Cu2TiO4 [I41/amd] was studied in r²SCAN+U, where its mass density equals 5.07 g/cm³ and its energy relative to the most stable decomposition products equals 67 meV per atom.
Within r2SCAN meta-GGA, PmMg2Cu4Ge4 [I4/mmm] is found to have a mass density of 6.63 g/cm³, an energy relative to the most stable decomposition products of 7 meV per atom and a DOS at the Fermi level of 0.26 per eV per atom.
Within r2SCAN meta-GGA, Mg2SeS [P-4m2] is found to have a mass density of 2.71 g/cm³, an energy relative to the most stable decomposition products of 26 meV per atom and a cohesive energy per atom of 3.77 eV/atom.
Within r²SCAN+rVV10, Zr3Co3CuSnBi2 [P3m1] is found to have a mass density of 9.74 g/cm³ and a cohesive energy per atom of 4.91 eV/atom.
Within r2SCAN meta-GGA, rhombohedral BTO [R3m] is found to have a mass density of 5.94 g/cm³, an energy relative to the most stable decomposition products of -41 meV per atom and a cohesive energy per atom of 6.46 eV/atom. When BaTiO3 (perovskite, P4mm) is measured, the density is 6.02 g/cm³.
Cd2ZnO3 [Imm2] was studied in r²SCAN+rVV10, where its mass density equals 6.48 g/cm³, its energy relative to the most stable decomposition products equals 100 meV per atom and its cohesive energy per atom equals 3.48 eV/atom.
Within GGA-PBEsol, K2Au3 [Immm] is found to have a mass density of 8.41 g/cm³ and a DOS at the Fermi level of 0.22 per eV per atom.
GeSi2O6 [P212121] was studied in r2SCAN meta-GGA, where its mass density equals 2.73 g/cm³, its energy relative to the most stable decomposition products equals 47 meV per atom and its cohesive energy per atom equals 5.94 eV/atom.
Within r2SCAN meta-GGA, Ta3Fe3O [Fd-3m] is found to have a mass density of 13.09 g/cm³, an energy relative to the most stable decomposition products of 100 meV per atom, a cohesive energy per atom of 6.38 eV/atom and a DOS at the Fermi level of 0.68 per eV per atom.
Within GGA-PBEsol, Al20Si4P15 [Pmma] is found to have a mass density of 2.30 g/cm³, an energy relative to the most stable decomposition products of 79 meV per atom and a DOS at the Fermi level of 0.13 per eV per atom.
Cd2Ge2AsP3 [C2] was studied in r2SCAN meta-GGA, where its mass density equals 4.83 g/cm³, its energy relative to the most stable decomposition products equals 3 meV per atom and its cohesive energy per atom equals 3.03 eV/atom.
Within r2SCAN meta-GGA, CaRe6Si4 [P-6m2] is found to have a mass density of 12.94 g/cm³, an energy relative to the most stable decomposition products of 187 meV per atom, a cohesive energy per atom of 6.16 eV/atom and a DOS at the Fermi level of 0.55 per eV per atom.
Rb5TaTl2As4 [Pnma] was studied in r²SCAN+rVV10, where its mass density equals 5.35 g/cm³, its energy relative to the most stable decomposition products equals -80 meV per atom and its cohesive energy per atom equals 3.03 eV/atom.
Within rev-vdW-DF2, Sb2As2Te5S [R3m] is found to have a mass density of 6.07 g/cm³ and an energy relative to the most stable decomposition products of 19 meV per atom.
Within r2SCAN meta-GGA, VMo [Fd-3m] is found to have a mass density of 8.48 g/cm³, an energy relative to the most stable decomposition products of 22 meV per atom, a cohesive energy per atom of 5.26 eV/atom and a DOS at the Fermi level of 0.78 per eV per atom.
Within r2SCAN meta-GGA, LiTi4O5 [I4/m] is found to have a mass density of 5.03 g/cm³, an energy relative to the most stable decomposition products of 99 meV per atom, a cohesive energy per atom of 6.18 eV/atom and a DOS at the Fermi level of 0.31 per eV per atom.
Within r²SCAN+rVV10, Ag3PSe4 [C2] is found to have a mass density of 5.89 g/cm³, an energy relative to the most stable decomposition products of 22 meV per atom and a cohesive energy per atom of 3.11 eV/atom.
Within r²SCAN+rVV10, Ca2ZnSb2 [Pm] is found to have a mass density of 4.74 g/cm³, an energy relative to the most stable decomposition products of 0 meV per atom and a cohesive energy per atom of 3.29 eV/atom.
Within r²SCAN+U, Ba4Sr4PbFe4Hf2O16Br6 [Pmna] is found to have a mass density of 5.86 g/cm³ and an energy relative to the most stable decomposition products of 45 meV per atom.
K2CuVSe2S2 [Fdd2] was studied in r2SCAN meta-GGA, where its mass density equals 3.27 g/cm³, its energy relative to the most stable decomposition products equals 2 meV per atom and its cohesive energy per atom equals 3.78 eV/atom.
FeCoNi2 [I4/mmm] was studied in r2SCAN meta-GGA, where its mass density equals 8.89 g/cm³, its energy relative to the most stable decomposition products equals 28 meV per atom, its cohesive energy per atom equals 4.76 eV/atom and its DOS at the Fermi level equals 0.58 per eV per atom.
ZnIr2Te4 [Fd-3m] was studied in r²SCAN+rVV10, where its mass density equals 9.09 g/cm³ and its cohesive energy per atom equals 4.17 eV/atom.
Be2Al3SiC2N3 [R3m] was studied in r²SCAN+rVV10, where its mass density equals 3.07 g/cm³ and its cohesive energy per atom equals 5.87 eV/atom.
Ni3PtZn4 [P4/mmm] was studied in r2SCAN meta-GGA, where its mass density equals 10.73 g/cm³, its energy relative to the most stable decomposition products equals 20 meV per atom, its cohesive energy per atom equals 3.52 eV/atom and its DOS at the Fermi level equals 0.29 per eV per atom.
Within r2SCAN meta-GGA, SrNi2Si [R-3m] is found to have a mass density of 5.29 g/cm³, an energy relative to the most stable decomposition products of 12 meV per atom, a cohesive energy per atom of 4.44 eV/atom and a DOS at the Fermi level of 0.55 per eV per atom.
LiB [R-3m] was studied in r2SCAN meta-GGA, where its mass density equals 1.28 g/cm³, its energy relative to the most stable decomposition products equals 32 meV per atom and its DOS at the Fermi level equals 0.16 per eV per atom.
ZrNb2W [Fm-3m] was studied in GGA-PBEsol, where its mass density equals 10.81 g/cm³, its energy relative to the most stable decomposition products equals 111 meV per atom and its DOS at the Fermi level equals 1.42 per eV per atom.
In2GeTe3 [Immm] was studied in r²SCAN+rVV10, where its mass density equals 6.64 g/cm³, its energy relative to the most stable decomposition products equals 96 meV per atom, its cohesive energy per atom equals 3.05 eV/atom and its DOS at the Fermi level equals 0.41 per eV per atom.
LiOH [P4/nmm] was studied in r²SCAN+rVV10, where its mass density equals 1.56 g/cm³, its energy relative to the most stable decomposition products equals 7 meV per atom and its cohesive energy per atom equals 3.93 eV/atom. In the lab, it shows a density of 1.5 g/cm³ (298 K) and a cohesive energy of 3.8519 eV per atom (single crystal, atomization enthalpy at 298.15 K).
Ca2InGa2GeSi2O12F [P21/m] was studied in r2SCAN meta-GGA, where its mass density equals 4.52 g/cm³, its energy relative to the most stable decomposition products equals 34 meV per atom and its cohesive energy per atom equals 5.53 eV/atom.
Au2S [Pn-3m] was studied in r²SCAN+rVV10, where its mass density equals 9.78 g/cm³ and its cohesive energy per atom equals 3.60 eV/atom. As measured, it has a density of 11 g/cm³ (cubic, 298 K).
germania (GeO2) [I41/amd] was studied in r2SCAN meta-GGA, where its mass density equals 5.60 g/cm³, its energy relative to the most stable decomposition products equals 83 meV per atom and its cohesive energy per atom equals 4.92 eV/atom. Experiment gives GeO2 (amorphous) a density of 3.6 g/cm³. Experiment gives GeO2 (phase not stated) a cohesive energy of 5.01 eV per atom (heats of formation).